tetragonal Ti2TaNbRu2Al10 (I4/mmm, no. 139) was studied in TPSS, where its formation energy equals -0.32 eV/atom.

Within DFT (PBEsol), monoclinic Pt8AgPd3Ge4 (Cm, no. 8) is found to have a formation energy of -0.35 eV/atom.